Computed values

When HgP2 (P63/mmc) (temperature: 600, bands: hse06, carriers: holes, doping: 21) is calculated with strained cells' levels (r2SCAN, without spin-orbit coupling), the DP constant for holes is 3.9 eV.
When SrP6N12H4 (#42) is calculated with DFT-HSE06, the calculated band gap E_g is 6.10 eV.
When Zn2GeSiAs4 (I-4) is calculated with DFT-r2SCAN, the theoretical density is 5.01 g/cm^3, the formation energy ΔE_cp relative to the most competing phases is 0 meV per atom and the E_coh is 3.13 eV atom⁻¹.
We ran DFT-r2SCAN on Sr3ScB3O9 (#148) and found that its K_0 is 88 GPa.